Calculated properties

We ran r2SCAN meta-GGA on a 2D form of romarchite (tin monoxide) (1 monolayer) and found that its electron affinity χ is 2.33 eV. As measured, SnO (P4/nmm) has an electron affinity of 3.8 eV (printed film about 4 nm thick, UPS).